DFT results

Crystal & Symmetry & System & Functional & Remark & Result \\
\hline
SiO2 on 4H-SiC(11-20) & - & O atom (bonded to 3 Si at 1.79 to 1.84 Å; 0.3 Å from the defect's centre; 1.0 Å into the 4H-SiC from the interface) at a C vacancy (charge +2; 0.8 Å into the 4H-SiC from the interface) in a stack & r²SCAN ΔSCF on HSE06 geometries & atoms' shifts narrowly missed their lab check; one small model of the interface; atoms move off their sites; includes this model's interface dipole & core-level shift (CLS) of O 1s from its mean binding energy inside the pristine (defect-free) amorphous SiO$_2$ 1.88 eV \\
a-In–Ga–Zn–O with cation ratio In:Ga:Zn = 4:2:3 & - & H atom (neighbours In at 1.80 Å (which has 4 O), Zn at 1.85 Å (3 O); nearest O at 2.80 and 2.81 Å) at an O vacancy holding one H (charge 0; as H on metal; the missing O was bonded to 2 In and 1 Zn; nearest metals Zn at 1.8 Å, In at 1.8 Å, In at 3.3 Å, Ga at 3.5 Å and In at 3.5 Å) & LAK on r²SCAN geometries & a learned potential made the glass; it may ionize in a larger cell; this form is never the stable one in HSE06 & local s spin magnetization inside the PAW sphere 0.005 electrons \\
CuYP$_2$Se$_6$ monolayer, CuInP$_2$S$_6$ structure type & - & lowest form kept from a search in a 1×2 cell, on the polar form's lattice, space group P21 & r²SCAN+rVV10 & not checked against measurements; only roughly relaxed, and may have returned to the polar or another known form & energy difference ΔE vs. the polar structure -50 meV per 10-atom cell; magnitude of the vacuum-level difference across it 0.00 V; thickness between the outermost atomic planes 4.32 Å \\
bare In0.5Ga0.5As(110) & - & surface In atom (bonded to 3 As, and to Cl of the adsorbate; 0.3 Å below the adsorbate-free surface's top heavy atom) beside reacted Cl2 (split into Cl (on In) and Cl (on As)), coverage 0.69 per nm² & r²SCAN ΔSCF on r²SCAN+rVV10 geometries & its lab check passed, but had no case like this; the alloy is an ordered stand-in; its calibration, in a metal, may not carry over; other products may be lower & E$_B$(In 3d5/2) (adsorbate-free surface E$_{vac}$ = 0, calibrated to one experimental line) 449.14 eV \\
AlH(CH$_3$)$_2$(ad) → Al(CH$_3$)$_2$(ad) + H(ad) on Al/Ir-terminated IrAl(110) precovered with 7.8 × 10¹⁴ Cl atoms/cm² & - & 1.02 nm² cell & harmonic transition-state theory on r²SCAN+rVV10//rev-vdW-DF2 & the same calculation in rev-vdW-DF2 missed its lab check on clean surfaces' barriers; the saddle has no imaginary mode on a rigid slab; the layer rearranges into a higher form than its reference, and a lower one may exist; the saddle is mainly another motion than the bond's breaking & log10 k$_b$ (s⁻¹ per site, unit coverages) at 300 °C 5.5 \\
4H-SiC & - & complex of a Ti atom occupying a Si lattice site and a native C interstitial, in its lowest form at each charge & DD-r²SCAN & not checked against measurements & minimum principal component of the elastic dipole tensor for q = 0 (positive = expansive) 9.0 eV; intermediate eigenvalue of the elastic dipole tensor in charge state 0 (positive for lattice expansion) 20.6 eV; largest principal value of the elastic dipole tensor in charge state 0 (positive for lattice expansion) 38.2 eV \\
TiO$_2$(001) (anatase, hydroxylated, terminal OH at 4.7 nm⁻²) & - & Ti atom (in I3Ti; bonded to 3 I, and to 2 O of the surface) of the adsorbed product of the step O-H* + TiI4 → O-TiI3* + HI, coverage 0.78 per nm² & PBEsol ΔSCF on r²SCAN+rVV10 geometries & its lab check passed, but had no case like this; the real surface's full reconstruction is left out; its calibration, in a metal, may not carry over; the product may have lower forms; less sure for a transition metal in a compound & E$_B$(Ti 2p3/2) (adsorbate-free surface E$_{vac}$ = 0, calibrated to one experimental line) 461.99 eV \\
Hf(N(CH3)2)2Cp adsorbed on Hf/N-terminated HfN(100) & - & - & rev-vdW-DF2 & this method missed its lab check & ΔE$_f$ [Hf(s), CH$_4$(g), NH$_3$(g), H$_2$(g) reference] 5.18 eV \\
a free-standing (-111) film of 6 cation layers cut from monoclinic (P21/c) Hf0.5Zr0.5O2 & - & Hf and Zr in alternate planes, with 2 H2O taken up on each face, doped with 2 N for O and 1 O vacancy per 44 Å² cell, dopants in the outermost cation layer at the face with the higher vacuum level before doping & r²SCAN+rVV10 & not checked against measurements & mean number of cations bound to NH2 2; mean bond length of NH2 2.315 Å; mean Bader charge of NH2 -0.64 e; d$_{min}$(N–N) 3.62 Å; closest N-to-O-vacancy distance 3.38 Å; mean Δ(bond vector) far from dopants 0.00 Å \\
2H-MoSe$_2$ & P6$_3$/mmc & Pt atom occupying a Mo lattice site & DD-RSH-CAM & spin-orbit coupling matters here, and is left out; less sure for a partly filled d or f shell & (1+/0) level relative to the valence band maximum 0.15 eV; (1+/0) level's depth below the conduction band minimum 1.24 eV; (0/1-) level relative to the valence band maximum 0.67 eV; (0/1-) level's depth below the conduction band minimum 0.71 eV \\
cleavage of Al(C$_2$H$_5$)$_2$I* into Al(C$_2$H$_5$)$_2$* and I* on the Al/Cu-terminated (101) surface of θ-phase CuAl$_2$ & - & - & rev-vdW-DF2 & this method puts whole depositions too far uphill; a bond is so stretched that an adsorbate may be little more than its pieces & reaction energy for separately adsorbed reactants and products 0.09 eV \\
bare monoclinic HfO$_2$ (-111) slab & - & band of the antisymmetric Hf-O stretch of O bonded to three Hf (mixed with the skeletal bend at Hf bonded to seven O; one mode per cell) at the reacting site before the step HfCl3* → HfCl2* + Cl* (earlier: HfCl4 dissociates at its bond to Cl), 1.3 nm² cell & PBEsol & such values missed their lab check in r2SCAN+rVV10 & harmonic frequency 687 cm-1 \\
loss of one F atom from adsorbed SiF$_2$ to the Pt(111) surface, leaving SiF* and F* & - & - & RPBE//rev-vdW-DF2 & not checked against measurements & reaction energy for separately adsorbed reactants and products 1.71 eV \\
h-BN-like ZnO with 8.33% Cd substitution on the cation sublattice, layers constrained to be planar & - & clamped to the wurtzite phase's (0001) plane at -2% biaxial strain, one quasi-random Zn44Cd4O48 cell & r²SCAN+rVV10 & - & unit-cell volume per cation site 23.69 Å^3; lattice constant ratio (c/a) 1.683; in-plane film stress, averaged over the two in-plane directions (tensile > 0) -14.5 GPa \\
Ga-substituted SrZrO$_3$ perovskite (2 Ga replacing Zr, 1 O vacancy, 8-f.u. cell) & - & lowest arrangement found, stress-free, space group Amm2, pseudocubic axes a ≤ b ≤ c & LDA & not checked against measurements; its symmetry isn't settled & unit cell parameter a 4.001 Å; lattice parameter b 4.001 Å; length of lattice vector c 4.011 Å; cell volume per formula unit 64.20 Å^3; average inter-octahedral bond angle at the shared anions 158.2 deg; maximum deviation of the cell angles from 90° 0.1 deg \\
gaseous CoCl2(thf)⁻ & - & triplet, in loosely held pieces, anion of: dichloro(tetrahydrofuran)cobalt & ωB97X-D3(BJ) & - & q$_{Hirshfeld}$(Co) -0.05 e; Hirshfeld partial charge on each chlorine atom -0.42 e; integrated spin density on the Co atom (Hirshfeld partitioning) 1.93; Hirshfeld spin on each Cl 0.04 \\
alpha-Al$_2$O$_3$ & - & complex of a La atom occupying an Al lattice site and an O-site vacancy, net spin 1 μB at charge +1 and 0 μB at charge 0 & DD-r²SCAN + one-dimensional multiphonon theory with HSE06 coupling & other routes probably dominate; such values missed their lab check badly, and real capture can be far faster & electron trapping cross-section at 300 K, direct multiphonon mechanism, trap charge +1 before capture 1.4e-23 cm² \\
InAlP$_2$ (P-4m2) doped with cadmium to 6.8×10²⁰ cm⁻³ (6.25% of the aluminum sites) & - & ordered alloy, periodic array of neutral dopants, at the undoped r2SCAN lattice, no spin-orbit coupling & r2SCAN & the same calculation in HSE06 missed its lab check & optical (conductivity) effective mass of holes 0.714 m₀; intraband plasma frequency 1.15 eV \\
wurtzite GaN & P63mc & Al on Ga's site next to interstitial N, charge 0, C1 symmetry, local vibrational mode: the 2nd highest of 6, shared by the defect's Al and N & r2SCAN & - & kinetic energy distribution (KED) fraction for the N atom in the defect 0.64; kinetic energy distribution (KED) fraction for the Al atom in the defect 0.17; squared amplitude of the normalized mass-weighted eigenvector on one N atom at a distance of 1.37 Å from the defect N 0.10; mode KE fraction on one Ga (1.86 Å from defect N) 0.02; vibration angle of the defect's N atom with respect to the c-axis 18 deg \\
otherwise clean Si(001)-2×1 & - & reaction CH3* + H* → CH4(g) (recombinative desorption) at facing atoms of two dimer rows (Ge-CH3 and Ge-H), 2.36 nm² cell & r²SCAN+rVV10 & this method missed its lab check on barriers; a bare dimer is flat rather than buckled in some state; a state with two lone dangling bonds may have a lower, spin-polarized form & energy barrier 2.21 eV \\
the product complex of the gas-phase protolysis Ru(CH3)Cp(CO)2 + HI → Ru(CH3)I(CO)2 + CpH & - & singlet & ωB97X-D3(BJ) & - & S − S(separated reactants) at 298 K and 1 bar -152.5 J/(mol K); Hirshfeld fragment charge (first reactant) 0.24 e \\
the reaction RuCl4* → RuCl3* + Cl* on Ru(0001) precovered with 4.9 C2H5 per nm² & - & 1.02 nm² cell & RPBE//rev-vdW-DF2 & the layer rearranges into a higher form than its reference, and a lower one may exist; the layer has a lower arrangement that the search missed; the barrier may be too high, as the path starts above the reactants' lowest state; the search may have missed a lower arrangement of the layer & activation energy (E$_a$) relative to the adsorbed reactant state 0.96 eV \\
surface reaction NH$_3$_ads → NH$_2$_ads + H_ads on Mo(321) with 3.0 × 10¹⁴ cm⁻² of preadsorbed (CH$_3$)$_3$CN & - & 1.67 nm² cell & r²SCAN+rVV10//rev-vdW-DF2 & the same calculation in rev-vdW-DF2 missed its lab check on clean surfaces' barriers; the layer has a lower arrangement that the search missed; counts from the reactant's rearranged layer; the top may be too high, as its layer is in a higher form than the reactant's; the search may have missed a lower arrangement of the layer & E$_a$,rev (from separately adsorbed products) 2.26 eV \\
aqueous [PtI(H2O)3]⁺ & - & square planar, singlet & B3LYP-D4/C-PCM with no outer waters & - & harmonic wavenumber of the highest-frequency mode 3778 cm-1 \\